Computed values

At the r2SCAN+rVV10 level, GaNbSi22O48 (C2, monoclinic) shows a mass density of 2.84 g/cm3, a signed distance to the hull of all other phases (positive above) of 36 meV/atom and an energy of cohesion of 6.49 eV per atom.
According to DFT (r2SCAN), ordered Ba0.5Ca0.5TiO3 (Pmc21, orthorhombic) has a mass density of 5.01 g/cm3, a signed distance to the hull of all other phases (positive above) of 32 meV/atom and an energy of cohesion of 6.45 eV per atom.
According to DFT (r2SCAN), V2MnCo2Si (I41/amd) (remark: the magnetic order is undecided) has a magnetic moment per atom of 0.00 μB per atom.
According to DFT (r2SCAN), La2Tm3Ru2 (C2/c) has a ΔH_f of -0.39 eV per atom.
At the DFT (r2SCAN) level, Tb2CdTe4 (Fd-3m, cubic) shows a bulk elastic modulus of 45 GPa.
According to DFT (PBEsol), CoPt2Al2 (I4/mmm) has a ΔH_f of -0.71 eV per atom.
According to DFT (r2SCAN), ordered Cs0.25Rb0.75LuHfO4 (C2/m, monoclinic) has a G of 27 GPa and an E of 69 GPa.
At the DFT (r2SCAN) level, Bi3VO7 (P-1, triclinic) shows a ΔH_f of -1.77 eV per atom.
According to r2SCAN+rVV10, Tl7MoP8O16F16 (C2/m, monoclinic) has a magnetic moment per atom of 0.00 μB per atom.
According to r2SCAN+U, Tl2V3O8 (P4bm, tetragonal) has a G of 17 GPa and an E of 46 GPa.
According to r2SCAN+rVV10, KHf2Au3Ga3 (P-6m2, hexagonal) has a mass density of 10.59 g/cm3, a signed distance to the hull of all other phases (positive above) of 30 meV/atom, an energy of cohesion of 4.34 eV per atom and a Fermi-level density of states of 0.50 per eV per atom.
At the optB86b-vdW level, a (0001)-oriented Ga7Ge9Te8 surface (R3m, rhombohedral) shows an E_surf of 0.16 J/m^2.